When HfPtZn (space group Pnma) is calculated with PBEsol, the ρ is 14.45 g cm⁻³, the energy above the convex hull of competing phases is 61 meV per atom and the total density of states (TDOS) at EF is 0.52 per eV per atom.

When BiInS2 (space group P21/c) is calculated with HSE06, the calculated smallest direct band-gap energy Eg,dir is 0.91 eV, the ρ is 6.14 g cm⁻³ and the energy above the convex hull of competing phases is 195 meV per atom.

We ran r2SCAN+rVV10 on the (130) surface of Sc₄SiS₂ (space group Cmcm) and found that its work function φ is 3.5 eV.

When the (0001) surface of As₂Te₂Se (space group R-3m) is calculated with band alignment in G0W0 (on r2SCAN's bands), the ionization energy (G0W0) is 5.25 eV and the depth of the G0W0 quasiparticle conduction band edge below the vacuum level is 4.54 eV.